DFT results

| formula | symmetry | case | method | vacuum work function [eV] |
|---|---|---|---|---|
| rhombohedral ZrHfC<sub>2</sub> | R-3m | (10-10)-oriented surface, film thickness 5.7 Å | DFT-r2SCAN | 3.9 |
| cubic TaAl<sub>12</sub> | Im-3 | (001)-oriented surface, film thickness 7.7 Å | DFT-PBEsol | 4.2 |
| BaAgO<sub>2</sub> | - | thin film exposing the (001) face, thickness ≈ 9 Å, indices referred to the ordered cell, K substituted for the outermost Ba | HSEsol | 5.6 |
| FeB-type HfSi | - | (100)-oriented surface, film thickness 17.1 Å | rVV10 | 3.2 |